the Si_Hf defect in a W(110)/monoclinic HfO2(010)/W(110) capacitor (O excess of 5.6 nm⁻²) (2.0 Å from the electrode surface plane at interface 1, coordinated by 6 O, 9.4×10¹³ cm⁻²) was studied in DFT-PBEsol (remark: one site in one model; includes another atom's leaving its site; includes a wider rearrangement of the stack; not checked against measurements), where its formation energy at the electrode Fermi level, referenced to Si and hcp Hf equals 2.87 eV.
Within r²SCAN+rVV10, an unsupported 6-cation-layer (010) slab cleaved from ferroelectric o-ZrO2 (Pca21) (polarization along c, NH3 adsorbed on both sides, 1 per side per 27 Å² surface cell) (remark: not checked against measurements; sensitive to the arrangement of H; the k-mesh can miss a band edge) is found to have an ionisation energy (mean of both faces) of 5.50 eV, an Eea averaged over the two sides of 1.26 eV and a calculated electronic band gap (counting any surface states) of 4.24 eV.
MoN* → Mo* + N* on Mo(111) was studied in optB88-vdW//rev-vdW-DF2 (remark: this method puts whole depositions too far uphill), where its reaction energy with each species adsorbed separately equals -0.28 eV.
the reactant complex of the gas-phase protolysis TaCl5 + (CH3)2NNH2 → Ta(CH3N(CH3)NH)Cl4 + HCl (singlet) was studied in ωB97X-D3(BJ), where its hydrogen–chlorine distance for the bond that the reaction forms equals 2.64 Å and its Mayer bond order of the H–Cl bond formed in the reaction equals 0.00.
Within rev-vdW-DF2, dissociation of adsorbed SiH2Cl into SiHCl* and H* on Si-terminated C54 TiSi2(111) (remark: not checked against measurements) is found to have a reaction energy with each species adsorbed separately of -0.24 eV.
Within ωB97M-V/SMD//B3LYP-D4, the third intermediate in the aqueous cleavage of the Si-O bond of SiF3-OSi(OH)3 (a cluster model of SiO2) by two HF (3 further explicit waters, etchant at 1 mol/L, its parts already together, associative path; at this point: adduct) is found to have a Si-O Wiberg bond order (bond to the leaving group) of 0.35, an IAO-derived charge of the silicon center of 2.02 e and an IAO-derived partial atomic charge on the O being displaced of -0.84 e.
BuSH adsorbed on amorphous Si2N2O with 1.7 NH2, 3.4 OH and 3.4 NH per nm² (intact molecule, surface coverage 0.85 nm^-2) was studied in r²SCAN+rVV10 (remark: one small patch, and a learned potential made the glass; the surface is metastable, as it has a lower form), where its shortest hydrogen bond donated by the adsorbate's S-H group, H···N distance equals 2.12 Å and its largest change in S–H bond distance upon adsorption equals 0.015 Å.
the gas-phase dissociative electron attachment e⁻ + TaHCl → TaCl + H⁻ was studied in B2GP-PLYP-D3(BJ)//ωB97X-D3(BJ) (remark: not checked against measurements; includes a large, rough spin-orbit shift; a ground state's spin is unsure; spin-contaminated), where its minimum energy thermochemically required for the reaction at 0 K equals 2.33 eV.
Within PBEsol on HSE06 geometries, a Ge–Si defect pair (Ge_Si–Si_i) in silicon (net charge -1, electron spin 1/2, roughly Cs local symmetry) (remark: probably depends on the cell's size; sensitive to the k-mesh) is found to have a net spin magnetization summed over all Ge sites of 0.09 electrons and a net spin magnetization summed over all Si sites of 0.91 electrons.
Rh_5/α-Al2O3(0001) (clean surface) (most stable flat-lying geometry) was studied in r²SCAN+rVV10 (remark: the flat form isn't level), where its closest Rh···Rh contact within the cluster equals 2.35 Å, its minimum distance to surface O atoms equals 2.20 Å, its Σq_Bader over the cluster atoms equals -0.36 e, its total Hirshfeld spin moment of the cluster equals 4.7 μ_B and its adhesion energy relative to the free cluster frozen in its supported geometry (positive = bound) equals 6.42 eV.
P at the N position (P_N) in beta-silicon nitride (6h N site, charge +1, 1 unpaired electron, no free-carrier scattering, 1e20 defects/cm³) was studied in r²SCAN + T-matrix and Boltzmann transport (remark: this method missed its lab check on dopants that give free carriers; the defect's scattering is probably a little low; leaves out scattering by the defect's spin or reorientation; this method makes the pure crystal's conductivity far too high), where its average inverse phonon lifetime due to defects at 2 THz equals 3.2 ns⁻¹, its average inverse phonon lifetime due to defects at 3 THz equals 310 ns⁻¹, its average inverse phonon lifetime due to defects at 4 THz equals 130 ns⁻¹, its average inverse phonon lifetime due to defects at 6 THz equals 93 ns⁻¹, its average inverse phonon lifetime due to defects at 8 THz equals 120 ns⁻¹ and its average inverse phonon lifetime due to defects at 12 THz equals 120 ns⁻¹.
A Ga atom (bonded to 4 O; 3.91 Å from the defect) at interstitial H (charge +1; as a hydroxyl; nearest metals Zn at 2.2 Å, In at 2.6 Å, Ga at 2.7 Å, In at 2.8 Å and Ga at 2.9 Å) in amorphous InGaZnO4 was studied in LAK on r²SCAN geometries (remark: such values missed their lab check; a learned potential made the glass), where its ⁷¹Ga C_Q equals -8.5 MHz.
An O atom (bonded to H and C, and to Hf of the surface) of intact adsorbed HCOOH on bare monoclinic HfO2(-111) (coverage 0.76 per nm²) was studied in PBEsol ΔSCF on r²SCAN+rVV10 geometries (remark: not checked against measurements; at best metastable, as a reacted form is lower), where its XPS chemical shift of O 1s vs. O bonded to H and C in the free HCOOH molecule equals -2.50 eV.
The reaction MoCl5 → MoCl4* + Cl* at a full inhibitor layer of acetic acid (bound by AcOH + OH* → C2H3O2* + H2O; 5.7 per nm²), less one molecule per cell, on wurtzite-structure (B4) CoO(0001) with 5.7 bridging OH per nm², standing in for the native oxide of cobalt (1.40 nm² surface unit cell) was studied in rev-vdW-DF2//r²SCAN+rVV10 (remark: not checked against measurements; in the adsorbed product the ligand only bridges to the surface; its electronic state is in doubt; other bonds change too; this method nearly closes the oxide's gap), where its reaction energy from the separated reactants to the adsorbed products equals -2.77 eV.
Within hybrid DFT (HSE06), interstitial H near the interfaces of the HfO2/SiO2 stack on Si(001) (in amorphous SiO2, 0.2 Å from interface 1 (SiO2 on the top Si(001) surface), bonded to 2 Si for q = +1 and 1 Si for q = -1) (remark: one site in one model; its depth differs with its charge) is found to have a net spin moment, q = +1 of 0.00 μ_B, a shortest bond distance from the H atom, to a neighbouring Si, charge state +1 of 1.623 Å and an atomic charge of H in the intrinsic atomic orbital basis, charge state +1 of -0.16 e.
A Ge–F defect pair (Ge_Si–F_i) in α-quartz silicon dioxide (charge 0, spin 1/2, about C1 symmetry, nucleus: Ge with 4 O at 1.72 to 1.97 Å and 1 F at 1.82 Å, part of the defect, 1.97 Å from the atom with the most spin) was studied in hybrid DFT (HSE06) (remark: HSE06, which gave the structure, may spread the hole too far; the isotropic part lacks core polarization), where its isotropic ⁷³Ge hyperfine constant equals 11.6 MHz and its ⁷³Ge dipolar hyperfine constant T (A∥ = a_iso + 2T) equals 0.53 MHz.
the reaction vtms* → Si(CH3)2(CHCH2)* + CH3* on Cu(111) (vtms: vinyltrimethylsilane, SiC5H12) was studied in rev-vdW-DF2 (remark: this method missed its lab check), where its activation barrier relative to the adsorbed reactant equals 1.42 eV and its transition-state energy relative to the gas-phase reactant equals 0.82 eV.
Within r²SCAN+rVV10, wurtzite-type Ga0.75Sc0.25N containing O at 12.5% of anion sites and charge-balancing cation vacancies at 4.17% of cation sites (zero stress, one Ga34Sc12N42O6 special quasirandom structure (SQS)) is found to have a theoretical density of 5.168 g/cc, an effective polar phonon frequency perpendicular to the c axis of 537 cm^-1 and an effective polar phonon frequency along c of 450 cm^-1.
the gas-phase reaction of Y(SH) with a free electron to produce Y and the SH⁻ anion was studied in PBE0-D3(BJ)//ωB97X-D3(BJ) (remark: not checked against measurements; an atom's spin-orbit lowering may be too small), where its minimum energy thermochemically required for the reaction at 0 K equals 1.61 eV.
The reaction NH3(g) → NH2* + H* (dissociative adsorption; NH2 goes to the Ga atom and H to the N atom) at two bonded surface atoms (bare Ga and bare N) on bare Al0.5Ga0.5N(10-10) (surface cell area 1.27 nm²) was studied in rev-vdW-DF2//r²SCAN+rVV10 (remark: r2SCAN+rVV10 missed its lab check on barriers; one random arrangement of the alloy), where its apparent barrier referenced to separated reactants equals -0.69 eV and its Ea,rev equals 1.19 eV.
Within PBEsol + non-self-consistent spin-orbit coupling on rescaled r²SCAN geometries, a freestanding 0.84-nm-diameter nanowire oriented along the [100] direction of rhodium silicide (space group P213, No. 198) (longitudinal transport at 300 K, one 20-atom Rh10Si10 unit per period) (remark: not checked against measurements) is found to have a ballistic conductance of 2.46 G₀, a Sharvin conductance per unit cross section GSh/A of 0.349 ×10¹⁵ S/m², a ballistic conductance per area normalized to the bulk value of 3.66 and a (σ/τ)/(σ/τ)_bulk at equal constant τ of 2.62.
Within r²SCAN+rVV10, the reaction Si-H + HF → Si-F + H2 of one molecule with one Si-H bond in amorphous hydrogenated silicon carbonitride (a-SiCN:H) containing 39 at.% hydrogen (Si36N22C28H54 model) (at one 1.47 Å bond picked as typical, with the attacked Si bonded to 1 H and 3 N, and the leaving H to 1 Si, in the product) (remark: the glass is a bond-switching model) is found to have a net atomic charge on the attacked Si (Bader) of 3.14 e and a net atomic charge of the molecule's F from Bader analysis of -0.86 e.
An O atom (bonded to 3 In and 1 Zn; 2.66 Å from the defect) at an O vacancy holding one H (charge -1; as H on metal; the missing O was bonded to 1 In, 1 Ga and 1 Zn; nearest metals In at 1.7 Å, In at 2.0 Å, In at 2.3 Å, Zn at 2.3 Å and Zn at 3.7 Å) in a-In–Ga–Zn–O with cation ratio In:Ga:Zn = 5:1:6 was studied in LAK on r²SCAN geometries (remark: such values missed their lab check; a learned potential made the glass; the structure isn't a minimum in HSE06; metals trap two of the electrons, and in HSE06 such forms are almost never as stable as charge +1), where its electric quadrupole coupling constant C_Q of the O-17 nucleus equals 2.30 MHz.
Within rev-vdW-DF2 on r²SCAN+rVV10 geometries, one H2 molecule in organosilicate glass (SiCOH) with two methyl groups to three Si (modelled as Si27C18O45H54) (at one cell's lowest site, centred 2.87 Å from the nearest atom of the undisturbed glass, closest contact H to H 2.73 Å) (remark: not checked against measurements; the glass is a bond-switching model) is found to have a solution energy (relative to the free gas, negative if bound) of -0.12 eV.